{"compound": "Sr4Zr3(CN2)10", "space_group": "P2221", "system": "window: 1800 2500", "method": "DFT-r2SCAN", "ν of the strongest IR band within 1800–2500 cm⁻¹ [1/cm]": 2067, "integrated molar absorption coefficient of the strongest IR line from 1800 to 2500 cm⁻¹ [km/mol per formula unit]": 32508, "summed intensity of all IR-active modes within 1800–2500 cm⁻¹ per unit volume [km/mol per Å³]": 98.96, "intensity of the strongest IR band in the 1800–2500 cm⁻¹ region relative to the total IR intensity at all frequencies [%]": 41, "ω_max(Γ) without LO-TO splitting [1/cm]": 2244}